r2SCAN predicts that CsBaAsS4 (Pnma) (anion: S) has a hydrolysis energy (forming H2S) of 0.27 eV per H₂O.

r2SCAN predicts that ScSeS (P-1) (anion: S) has a hydrolysis energy (forming H2S) of -0.69 eV per H₂O.

r²SCAN+rVV10 predicts that Cd4 S3 Se1 (Pmn2_1) (anion: S) has a hydrolysis energy (forming H2S) of 0.49 eV per H₂O.

HSE06 gives Cd3BeS4 (I-42m) (anion: S) a hydrolysis energy (forming H2S) of -1.18 eV per H₂O.

r²SCAN+rVV10 predicts that SiSeS (P21/c) (anion: S) has a hydrolysis energy (forming H2S) of -1.18 eV per H₂O.

r2SCAN predicts that wurtzite-stannite Cu2HgSiS4 (anion: S) has a hydrolysis energy (forming H2S) of -1.21 eV per H₂O.